According to RPBE + harmonic transition-state theory on rescaled rev-vdW-DF2 geometries and vibrations, migration of atomic hydrogen out toward the Al-terminated (001) face of θ-phase CuAl₂ (the most weakly bound atom of an adsorbed layer of 9.6 H atoms/nm² (7 per cell), with the others left on the surface, from its most stable site up to 2.15 Å deep to that on the surface, no tunneling) (remark: not checked against measurements; the saddle leads to a state with another adatom moved) has a log₁₀ k (T = 200 °C, k in s⁻¹) of 10.1, a log₁₀ k (T = 300 °C, k in s⁻¹) of 10.7 and a log₁₀ k (T = 400 °C, k in s⁻¹) of 11.1. According to transition-state theory on r²SCAN-D4//PBE0-D3(BJ) with Lindemann falloff, the gas-phase reaction Si(CH3)3(N(C(CH3)(NCH(CH3)2))(CH(CH3)2)) → Si(CH3)3(N(C(CH3)(NH))(CH(CH3)2)) + CH3CHCH2 (remark: the same calculation in ωB97M-V missed its lab check on main-group rates) has a log₁₀ of the unimolecular rate constant k_uni (s⁻¹) at 300 °C in 100 Pa of N₂ of -9.8.